Simulation summary

We ran B3LYP-D4/C-PCM on the aqueous cleavage of the Ge-H bond of Ge(GeH3)(OH)2-H (a cluster model of germanium) by HF (3 further explicit waters, etchant at 1 mol/L, associative path) (remark: this method missed its lab check; ωB97M-V's barriers for Ge and SiGe are far above those from measured etch rates) and found that its Gibbs energy rise at 25 °C (between the two points that set ωB97M-V's barrier) is 117.0 kJ/mol.
We ran LAK on r2SCAN geometries on an In atom (bonded to 5 O; 3.55 Å from the defect) at interstitial H (charge -1; as H on metal; nearest metals Zn at 1.7 Å, In at 1.9 Å, Zn at 2.6 Å, Zn at 3.4 Å and Ga at 3.4 Å) in a-InGaZnO₄ (remark: such values missed their lab check, which had only other elements; a learned potential made the glass; usually not the lowest form at this charge) and found that its quadrupole coupling C_Q of ¹¹⁵In is 122 MHz.
We ran r2SCAN on r2SCAN+rVV10 geometries on the reaction Si-H + H2O → Si-OH + H2 of one molecule with one Si-H bond in hydrogenated amorphous silicon carbide (a-SiC:H, 42 at.% H, Si₄₀C₄₄H₆₀ cell) (at the bond with the lowest transition state found) (remark: barely checked against measurements; the glass is a bond-switching model; probably about 0.2 eV too low, to judge by coupled cluster on molecules) and found that its activation barrier (from the molecule's lowest state beside the bond) is 1.44 eV.
When the V_{Si}-F_{C} complex in 4H-carborundum (on the hexagonal site of Si and the quasi-cubic site of C, net spin 1 μB at charge +2 and 2 μB at charge +1) is calculated with DFT-r2SCAN (remark: may be a broken-symmetry spin state; such values missed their lab check), the emission width at 0 K (electron capture at charge +2) is 0.33 eV.
When gaseous GaH2(OH)⁺ (doublet, cation of: dihydrido(hydroxo)gallium) is calculated with ωB97X-D3(BJ), the Hirshfeld charge on the Ga atom is 0.75 e, the Hirshfeld charge on each lone H on the central Ga is -0.02 e, the Hirshfeld charge on the hydroxo ligand is 0.29 e, the Hirshfeld spin population on the Ga atom is 0.02, the Hirshfeld spin population on each lone H on the central Ga is 0.03 and the Hirshfeld spin population on the hydroxo ligand is 0.92.
We ran DFT-HSE06 on near-interface O vacancy in Al₂O₃/Al₀.₂₅Ga₀.₇₅N(0001) (3.0 Å into the amorphous Al2O3 from interface 1, the Ga face, (0001), of Al0.25Ga0.75N against Al2O3, at a site bonded to 4 Al) (remark: one site in one model) and found that its net spin moment (charge state +2) is 0.00 μB and its shortest distance across the vacancy, Al-Al (charge state +2) is 2.85 Å.
We ran rev-vdW-DF2 on *CH₃CH₂OH → *CH₃CH₂O + *H over W(110) (remark: this method missed its lab check) and found that its activation barrier from the adsorbed reactant is 0.31 eV and its energy of the transition state relative to the gas-phase reactant is -0.66 eV.
When the gas-phase dissociation CuCl(CNMe) → CuCl + CNMe (CNMe: methyl isocyanide) is calculated with ωB97M-V//ωB97X-D3(BJ) (remark: not checked against measurements), the bond dissociation energy at 0 K is 2.12 eV.
We ran DFT-r2SCAN on Ti at the Σ3 symmetric tilt boundary with (111) boundary plane and [11̄0] tilt axis in fcc Cu (one solute atom per 0.66 nm²) (remark: not checked against measurements) and found that its free-surface segregation energy from a substitutional site in bulk Cu (negative if bound) (solute at its most stable site on either fracture surface) is -0.03 eV.
When an O atom (bonded to 3 In at 2.03 to 2.11 Å) in amorphous In-Zn oxide (In:Zn = 1:1) (defect-free, quenched sample 4) is calculated with HSE06 on r2SCAN geometries (remark: such values missed their lab check; a learned potential made the glass), the quadrupole coupling C_Q of ¹⁷O is 5.29 MHz.
We ran r2SCAN+rVV10 with HSE06 band edges on Sb on Se's site in As2Se3 (space group C2/m) (on the 4i site with 3 As neighbours at a mean 2.58 Å) (remark: a charge may not be stable; this method missed its lab check) and found that its highest stable charge is 3 e.
When the aqueous oxidation of the Si-Si bond of Si(GeH3)2(OH)-SiH3 (a cluster model of SiGe) by H2O2 (3 further explicit waters, etchant at 1 mol/L, multistep oxidation) is calculated with r2SCAN-D4/SMD//B3LYP-D4 (remark: this method missed its lab check; in ωB97M-V/SMD it lies below a neighboring minimum, so is no barrier from that side), the Gibbs energy of the first transition state relative to the separated reactants (Si-O forms and H transfer, 25 °C) is 57.3 kJ/mol.
We ran r2SCAN ΔSCF on r2SCAN+rVV10 geometries on a surface Si atom (bonded to 3 O, and to N of the adsorbate; 1.4 Å below the adsorbate-free surface's top heavy atom) beside reacted SiH(NMe2)3 (split into C4H13N2Si (on O) and C2H6N (on Si)) on SiO₂ (amorphous, dried, strained and exposed Si, free OH: 1.4/nm²) (coverage 0.69 per nm²) (remark: its lab check passed, but had no case like this; one small patch, and a learned potential made the glass; the surface is metastable, as it has a lower form; other products may be lower) and found that its core-level Si 2p3/2 binding energy (from the vacuum level of the adsorbate-free surface, calibrated to one measured line) is 108.34 eV, its core-level Si 2p3/2 binding-energy shift (relative to the substrate's own line) is -0.47 eV, its initial-state part of the Si 2p3/2 shift (relative to the substrate's own line) is -0.34 eV and its final-state (screening) part of the Si 2p3/2 shift (relative to the substrate's own line) is -0.13 eV.
When the reaction Ru(chd)(CO)3* + O* → Ru(cyclo[CH2CHCHCHCHCH])(CO)3* + OH* on Ru(0001) precovered with 5.0 O per nm² (1.59 nm² cell, chd: 1,3-cyclohexadiene) is calculated with RPBE//rev-vdW-DF2 (remark: the clean surface's cell may differ in width), the energy of the transition state less that on the clean surface, both relative to the gas is 0.90 eV.
We ran r2SCAN-D4//ωB97X-D3(BJ) on the gas-phase dissociative electron attachment e⁻ + HfBr(NMe2)3 → Hf(NMe2)3 + Br⁻ (remark: not checked against measurements) and found that its thermochemical threshold energy at 0 K is 1.70 eV.
When the isolated neutral C–Na diatomic system (lowest electronic state found, relative to the separate atoms) is calculated with scalar-relativistic MP2 (remark: not checked against measurements), the interaction energy (0.7 Å apart) is 66.17 eV, the interaction energy (0.8 Å apart) is 41.69 eV, the interaction energy (0.9 Å apart) is 27.42 eV, the interaction energy (1 Å apart) is 18.89 eV, the interaction energy (1.1 Å apart) is 13.37 eV and the interaction energy (1.2 Å apart) is 9.521 eV.
We ran B2GP-PLYP-D3(BJ)//ωB97X-D3(BJ) on the gas-phase dissociation RhClBr → RhBr + Cl (remark: not checked against measurements) and found that its bond dissociation energy at 0 K is 2.90 eV.
We ran B2GP-PLYP-D3(BJ)//ωB97X-D3(BJ) on the gas-phase dissociative electron attachment e⁻ + GeMe3(NH2) → GeMe3⁻ + NH2 (remark: not checked against measurements) and found that its thermochemical threshold energy at 0 K is 2.62 eV.
When an O atom (bonded to 2 In and 2 Zn at 2.02 to 2.39 Å) in a-In–Ga–Zn–O with cation ratio In:Ga:Zn = 3:1:2 (defect-free, quenched sample 5) is calculated with HSE06 on r2SCAN geometries (remark: such values missed their lab check; a learned potential made the glass), the quadrupole coupling C_Q of ¹⁷O is 4.54 MHz.
When cubic zinc-blende AlN with 12.5% of the cations substituted by Be and 12.5% by Si (stress-free, one quasi-random Al36Be6Si6N48 cell) is calculated with HSE06 on r2SCAN+rVV10 geometries (remark: not checked against measurements), the energy relative to the wurtzite phase is 9.2 meV per formula unit.
When the gas-phase dissociation Mo(iPr)Cl5⁻ → Mo(iPr)Cl4⁻ + Cl is calculated with ωB97M-V//ωB97X-D3(BJ) (remark: not checked against measurements; far from the other functionals), the dissociation energy at 0 K is 1.84 eV.
When a shorted capacitor of tetragonal (P4mm) KNbO3 (001) between Ir(001) electrodes (17 cation planes thick, ending in KO, fcc Ir strained to fit the film, abrupt single-domain model) is calculated with TASK on r2SCAN+rVV10 geometries (remark: not checked against measurements; carriers spilled into the film in r2SCAN+rVV10, so barriers and fields reflect a pinned band edge, not the interface), the out-of-plane electric field in the film (negative if it opposes the polarization) is -1.9 MV/cm.
When an N atom (in C8H25N4Sn; bonded to 2 C and Sn, and to Hf of the surface) of reacted Sn(NMe2)4 (turned into C8H25N4Sn (with H from the slab, on Hf and O)) on am-HfO₂ with a surface OH concentration of 6.7 per nm² (coverage 0.84 per nm²) is calculated with PBEsol ΔSCF on r2SCAN+rVV10 geometries (remark: its lab check passed, but had no case like this; one small patch, and a learned potential made the glass; other products may be lower), the core-level N 1s binding energy (from the vacuum level of the adsorbate-free surface, calibrated to one measured line) is 402.79 eV.
When the P21/c monoclinic phase of Hf₀.₅Zr₀.₅O₂ with In dopants on 3.12% of cation sites and Ta co-dopants on 3.12% (stress-free, one quasi-random Hf15Zr15InTaO64 cell) is calculated with r2SCAN+rVV10 (remark: not checked against measurements), the mean optical permittivity is 4.76.